Simulation summary

ZnTe in F-43m, Er on Zn's site, with the pure elements as reservoirs
functional: hybrid DFT (HSE06)
remark: the guest's 4f shell is frozen; not checked against measurements
formation energy with Fermi level in mid gap: -0.59 eV
most stable charge with Fermi level in mid gap: 1 e
formation energy with Fermi level at valence band top (charge +1): -1.75 eV
formation energy with Fermi level at valence band top (charge -1): 2.46 eV

isolated Mg atom on a suspended pristine InSe monolayer
functional: RPBE on r2SCAN+rVV10 geometries
remark: not checked against measurements; may not be converged; a lower state that displaces an atom of the sheet isn't counted
barrier to pass through the sheet from its deepest site: 1.13 eV

monoclinic P21/c HfO$_2$ with 6.25% cation-site Ca doping and 3.12% of O sites vacant for charge compensation, +2% biaxial strain relative to the polar phase's (111) plane, lowest-energy orientation for this phase, one Hf$_{30}$Ca$_2$O$_{62}$ SQS cell
functional: DFT (PBEsol)
remark: not checked against measurements
energy relative to the polar Pca21 film: -4.2 meV per formula unit

Co(tmeda) adsorbed on Al/Co-terminated CoAl(110) precovered with 5.5 AlCl per nm², 0.91 nm² cell, tmeda: tetramethylethylenediamine
functional: rev-vdW-DF2
remark: an adsorbed state may be short-lived
net Bader charge on the adsorbate: -0.56 e
work function change on adsorption: -0.57 eV
highest harmonic wavenumber of the adsorbate: 3070 cm-1

low quartz (silicon(IV) oxide), S substitutional on O next to a S substitutional on O, ground-state structure at each charge state q
functional: DFT (r2SCAN)
remark: depends on the cell's size; not checked against measurements
lowest principal value of the elastic dipole (positive if it expands the crystal) (charge +2, Fermi level at the valence band top): -3.5 eV
middle principal value of the elastic dipole (positive if it expands the crystal) (charge +2, Fermi level at the valence band top): 2.5 eV
highest principal value of the elastic dipole (positive if it expands the crystal) (charge +2, Fermi level at the valence band top): 12.0 eV

(Sc, W) co-doped rutile TiO$_2$ with 2 Sc and 1 W on Ti sites in 16 formula units, most stable ordering identified (Cm), optimized at zero stress, undistorted rutile axes labeled so that a ≤ b
functional: r2SCAN+rVV10
remark: not checked against measurements; the rutile cell can't hold a distortion that may lower it
lattice constant a: 4.617 Å
lattice constant b: 4.617 Å
lattice constant c: 2.983 Å
volume per formula unit: 31.80 Å³
largest deviation of a cell angle from 90°: 0.3 degrees

HCOOH on amorphous HfO$_2$ with fluorine at 6.7 per nm², coverage 0.84 per nm², reacted: split into CHO2 (on Hf) and H (on O), 1 O-H bond opened
functional: HSE06-D3//r2SCAN+rVV10
remark: not checked against measurements; one small patch, and a learned potential made the glass; the surface is metastable, as it has a lower form; other products may be lower
reactive adsorption energy from the gas (negative if exothermic): -1.74 eV

bare AlN(10-10), N atom (in C2H6N; bonded to 2 C, and to Al of the surface) of reacted W(NtBu)2(NMe2)2 (split into C10H24N3W (on Al and N) and C2H6N (on Al)), coverage 0.59 per nm²
functional: r2SCAN+rVV10
remark: other products may be lower
shortest bond length N-C: 1.42 Å
longest bond length N-C: 1.46 Å
bond length N-Al (to the surface): 1.87 Å
height above the adsorbate-free surface's top heavy atom: 1.9 Å